Simulation summary

With r2SCAN, we obtain for the (100) surface of CoPSe (Pca21) (11.0 Å film) a surface energy of 1.14 J/m2.

Calculations on Ti$_{4}$Fe(100) surface (I4/m, #87) (film thickness 3.5 Å) with LDA (remark: doubtful: it includes the strain energy of another functional's geometry) yield a surface energy of 2.48 J/m2.

With r2SCAN, we obtain for Ti$_{2}$Pt$_{3}$Zn (C2/m, #12) a volume of 14.9 Å³/atom.

Calculations on an ultrathin sheet of Ta$_{2}$Te$_{2}$Se (C2/m, #12) (layer number N = 1) with SOGGA yield a density of states within about 0.2 eV of the Fermi level of 0.478 states/eV per atom.

Calculations on BaCuSb(11$\bar{2}$0) surface (P6$_{3}$/mmc, #194) (film thickness 9.1 Å) with PBEsol yield a surface energy of 0.73 J/m2.

With HSE03, we obtain for BaCdO$_{2}$(001) surface (Pnma, #62) (film thickness 11.9 Å) a calculated smallest direct gap of 2.500 eV.

Calculations on CrNi$_{4}$(001) surface (I4/m, #87) (film thickness 5.2 Å) with LDA yield a density of states within about 0.2 eV of the Fermi level of 1.586 states/eV per atom, a spin polarisation near the Fermi level of 33.01 % and a largest spin moment on one atom of 2.343 μB.

With HSE12s, we obtain for Vac$_{\mathrm{Sr}}^{0}$ in Sr$_{2}$CoCuP$_{2}$ (P$\bar{6}$m2, #187) (24-atom supercell) (remark: doubtful) a net spin moment of the cell of 7.001 μB.

Calculations on α-BaCu$_{2}$S$_{2}$(001) surface (film thickness 10.2 Å) with LDA yield an ionization potential of 2.74 eV.

Calculations on LaPdZn$_{2}$Si(010) surface (Imm2, #44) (film thickness 8.6 Å) with HISS (remark: doubtful) yield a density of states within about 0.2 eV of the Fermi level of 0.394 states/eV per atom.

With rev-vdW-DF2, we obtain for Al$_{\mathrm{Sn}}$ in SnSi$_{7}$ (P2$_{1}$/m, #11) (Al doping level: 12.5%) a density of states within about 0.4 eV of the Fermi level of 0.132 states/eV per atom.

With PBEsol, we obtain for SrSnSe2 (Cm) a calculated band gap of 0.21 eV.